Simulation summary

Task: estimate the LAK on r2SCAN geometries result for a Zn atom (bonded to 5 O; 3.49 Å from the defect) at interstitial H (charge -1; as a hydroxyl; nearest metals Ga at 2.4 Å, In at 2.5 Å, Zn at 2.5 Å, In at 2.8 Å and In at 2.8 Å) in a-InGaZnO₄ (cooling rate 270 K/ps) (remark: such values missed their lab check; a learned potential made the glass; metals trap two of the electrons, and in HSE06 such forms are almost never as stable as charge +1; includes a lasting rearrangement of the glass; the sign means little, as η is near 1).
Answer: electric quadrupole interaction constant C_Q(⁶⁷Zn) 12.8 MHz